When Sn2SiTe2SeS in Cm, #8 is calculated with B3LYP (remark: doubtful: it includes the strain energy of another functional's geometry), the mixing energy relative to Sn2SiSe3S and Sn2SiTe3S in the Cm structure is 15.3 meV atom⁻¹.